DFT results

crystal & space group & system & functional & remark & result \\
\hline
Ba₂AgSbO₆ & I4/m & +2.4% [001] uniaxial strain & GGA-PBEsol & - & calculated band gap 0.94 eV \\
NbMo & Pm3̄m & -3% [110] uniaxial strain & PET-OMAD-S (machine-learned potential) & without LO-TO splitting & highest zone-center phonon frequency 251 cm⁻¹ \\
Mg3PdGa2Al3 & P-62m & - & r²SCAN-L & - & formation energy -0.30 eV per atom \\
AlVNb₂O₈ & Cm & alternating spin-up and spin-down (110) planes & TM & - & net magnetic moment 0.00 μB per atom \\
Sn₃Hg₃Se₂Te₄ & C2/m & C2/m atomic arrangement with 50% mixed pairs & PET-OMAD-S (machine-learned potential) & - & volume 27.4 Å³ per atom \\
CaSrSc4O8 & P-31m & - & HSE & - & volume 16.4 Å³ per atom \\
InGaSe₂ & Imma & - & r²SCAN-L & - & calculated band gap 0.00 eV \\
LuCr₂AlO₆ & R3 & - & MACE-MPA-0+D3(BJ) (machine-learned potential) & - & shear modulus (Hill average) 89.10 GPa; Young's modulus (Hill average) 234.3 GPa; elastic constant C11 333.9 GPa; elastic constant C12 172.1 GPa; elastic constant C13 147.3 GPa; elastic constant C33 303.7 GPa \\